Computed values

WOs2Ni (space group P4/mmm) / DFT-PBEsol / formation energy per atom 0.01 eV atom⁻¹
Ag1 Po2 Y1 (space group #123) / DFT (LDA) (remark: doubtful: it includes the strain energy of another functional's geometry) / relative energy E$_{rel}$ (reference: R$\bar{3}$m ordering) 49.65 meV per atom
Al3 As5 Ga4 P2 (space group #44) / DFT (LDA) / conduction-band effective mass 0.10 m0
Rh5Pt (space group P-62m) / DFT-PBEsol / min. optical phonon freq. at Γ (imag. as negative) 131.2 cm^-1